Computed values

formula	symmetry	method	result
LaCuBr4	C2/c	r2SCAN+rVV10	electron density of states mass 36 m_e; effective density of conduction states at 300 K 5.5e+21 per cm³; distance to the next conduction band 0.00 eV; hole mass 2.1 m_e; hole density of states mass 1.9 m_e; effective density of valence states at 300 K 6.5e+19 per cm³
manganese(II) pyrophosphate	P21/c	r2SCAN+U	electron density of states mass 0.48 m_e; effective density of conduction states at 300 K 8.4e+18 per cm³; distance to the next conduction band of its spin 0.60 eV; hole mass 5.7 m_e; hole density of states mass 7.5 m_e; effective density of valence states at 300 K 5.1e+20 per cm³